First-principles data

GGA-PBEsol predicts that Ag substituting for Na in NaBaGaF6 (space group P312) (1 in 6) has a calculated largest gap near E$_F$ of 3.406 eV and a calculated energy separation between the highest filled and lowest empty states of 3.406 eV. rev-vdW-DF2 gives a (0 1 0)-oriented surface of IrP$_2$ (space group P2$_1$/c, No. 14) (film 8.7 angstroms in thickness) (remark: doubtful: it includes the strain energy of another functional's geometry) a specific surface energy of 2.07 J/m^2. optB88-vdW predicts that a (101) film of Mg2PdSn2 (about 9 Å thick (on the ordered crystal's own axes), with Zn for the outermost Mg) has an electronic DOS in a window of about ±0.2 eV centered on the Fermi energy of 0.245 states/eV per atom. SevenNet-0 (machine-learned potential) gives Sn$_2$Zr$_6$Ge (space group P-62m, No. 189) a ΔE$_f$ of -0.59 eV per atom. HSE06 gives a neutral Cu interstitial (Cu$_\text{i}$) in In$_2$CuAgAu$_2$ (space group P-4m2, No. 115) (24 atoms per supercell, pure elements as reference) (remark: doubtful: it includes the strain energy of another functional's geometry) a formation energy E$_f$ of -0.39 eV. GGA-PBEsol predicts that Co on the Rh site (Co$_\text{Rh}$) in RhIr$_2$ (space group Immm, No. 71) (1/9 substitution) (remark: doubtful) has a M$_{tot}$ per cell of 0.468 μB. GGA-PBEsol predicts that MgZn2O3 (space group Pmn21) has an average volume per atom of 11.8 Å3/atom. r²SCAN gives a neutral Al vacancy (V$_\text{Al}$) in Al$_2$Ga$_5$As$_7$ (space group I-4m2, No. 119) (calculated in a cell of 28 atoms) a calculated largest gap near E$_F$ of 0.964 eV and a calculated energy separation between the highest filled and lowest empty states of 0.000 eV. GGA-PBEsol gives a (0 0 1)-oriented surface of IrNa$_2$O$_4$ (space group C2/m, No. 12) (film 15.7 angstroms in thickness) (remark: doubtful) a WF of 4.26 eV. r²SCAN gives a (1 0 0)-oriented surface of Ni$_3$Mn (space group I4/mmm, No. 139) (film 3.5 angstroms in thickness) (remark: not the ground state) a WF of 4.40 eV. HSE06+D3 gives a freestanding sheet of ZrGeSeTe$_3$ (space group Cmc2$_1$, No. 36) (1L) an avg. NN distance r$_{NN}$ of 2.625 Å, a z$_{max}$ − z$_{min}$ of the atomic positions of 7.635 Å, a lattice parameter a of 3.926 Å and a length of lattice vector b of 10.29 Å. GGA-PBEsol predicts that HfSnSi$_2$O$_7$ (space group C2, No. 5) has a ΔE$_f$ of -2.72 eV per atom. HSE06 predicts that CdPb$_2$Te$_3$ (space group P-3m1, No. 164) has a calculated band gap of 0.51 eV. optB88-vdW predicts that Li on the Sn site (Li$_\text{Sn}$) in L12 SnPt$_3$ (1/8 substitution) (remark: doubtful: it includes the strain energy of another functional's geometry) has a substitution energy E$_{sub}$ of -0.46 eV. r²SCAN gives a (0 1 0)-oriented surface of Ni$_3$PtSi$_4$ (space group P2$_1$/m, No. 11) (film 5.1 angstroms in thickness) an electronic DOS in a window of about ±0.2 eV centered on the Fermi energy of 0.427 states/eV per atom. r²SCAN gives a (1 1 0)-oriented surface of Ga$_2$Mg$_4$N (space group I4$_1$/amd, No. 141) (film 6.0 angstroms in thickness) a calculated band gap of 0.00 eV. r²SCAN predicts that a neutral Na vacancy (V$_\text{Na}$) in CoCaNaH$_6$ (space group F-43m, No. 216) (calculated in a cell of 36 atoms) has a M$_{tot}$ per cell of 1 μB and a maximum spin magnetic moment on a single atom of 0.289 μB. optPBE-vdW gives NaCl-type YTe an isotropic Poisson ratio (VRH) of 0.347, a polycrystalline longitudinal elastic wave velocity v$_l$ of 3.846 km s⁻¹, a transverse wave speed c$_T$ in a polycrystalline solid of 1.863 km s⁻¹ and a Debye temperature from elastic constants of 201.3 K. DD-RSH-CAM gives Hf on the Cu site (Hf$_\text{Cu}$) in chalcopyrite GaCuSe$_2$ (space group I-42d, No. 122) (1/8 substitution) (remark: doubtful: the moment doesn't fit the electron count, so bands are partly filled on this k-mesh) a calculated largest gap near E$_F$ of 1.307 eV, a calculated energy separation between the highest filled and lowest empty states of 0.000 eV, a M$_{tot}$ per cell of 0.750 μB and a maximum spin magnetic moment on a single atom of 0.361 μB. In experiments on undoped GaCuSe2 (chalcopyrite, I-42d), the band gap is 1.67 eV (direct). HSE06 predicts that SnSrS$_3$ (space group R-3, No. 148) has a calculated direct band gap of 2.837 eV. r²SCAN gives a (0 0 1)-oriented surface of HfAg$_2$BaSe$_4$ (space group I222, No. 23) (film 8.5 angstroms in thickness) an IP of 5.59 eV. r2SCAN+D3(BJ) predicts that As on the S site (As$_\text{S}$) (site 4 of 6) in ordered SnS$_{1.5}$Se$_{0.5}$ (space group P3m1, No. 156) (1/18 substitution) has a lattice parameter a of 3.726 Å, a length of lattice vector c of 23.78 Å, a ⟨d⟩ from the doped site to its 3 NNs of 2.660 Å and an atomic volume change ΔΩ/Ω$_0$ of 0.096 %. LAK gives Ta substituting for Sn in Cd2SnSiAs4 (space group I-4) (1 in 4) a M$_{tot}$ per cell of 1 μB and a maximum spin magnetic moment on a single atom of 0.667 μB. vdW-DF-cx gives Ge on the W site (Ge$_\text{W}$) in W$_2$B (space group I4/mcm, No. 140) (1/16 substitution) an electronic DOS in a window of about ±0.4 eV centered on the Fermi energy of 0.504 states/eV per atom. r2SCAN+D3(BJ) predicts that Sn$_2$ZrHf$_2$Se$_{10}$ (space group P-1, No. 2) has a lattice parameter a of 3.780 Å, a length of lattice vector b of 7.360 Å and a length of lattice vector c of 14.55 Å. r²SCAN gives the (100) surface of UPS (space group P4/nmm) (3.7 Å film) an electronic DOS in a window of about ±0.2 eV centered on the Fermi energy of 0.725 states/eV per atom, a spin polarization around the Fermi energy of 92.56 % and a maximum spin magnetic moment on a single atom of 2.438 μB. HSE12s gives Al on the Si site (Al$_\text{Si}$) in CoTaSi (space group Pnma, No. 62) (1/8 substitution) an electronic DOS in a window of about ±0.4 eV centered on the Fermi energy of 0.242 states/eV per atom. GGA-PBEsol predicts that F substituting for O (site 4 of 6) in Ca2AgTeO6 (space group P1) (1 in 18) has a substitution energy E$_{sub}$ of -1.76 eV. r²SCAN predicts that Cu2BiO4 (space group I41/a) has an electronic DOS in a window of about ±0.4 eV centered on the Fermi energy of 0.296 states/eV per atom, a spin polarization around the Fermi energy of 63.51 % and a maximum spin magnetic moment on a single atom of 0.327 μB. GGA-PBEsol predicts that a (1 0 1)-oriented surface of MoV$_8$ (space group I4/mmm, No. 139) (film 11.3 angstroms in thickness) has a WF of 3.96 eV. r²SCAN predicts that P substituting for Se (next to 1 Cd, 2 In and 1 Li) in LiCdInSe3 (space group Cm) (1 in 18) has a substitution energy E$_{sub}$ of 2.37 eV. r2SCAN+SOC predicts that W$_3$Ta$_2$C$_5$ (space group P-6m2, No. 187) has an electronic DOS in a window of about ±0.4 eV centered on the Fermi energy of 0.395 states/eV per atom.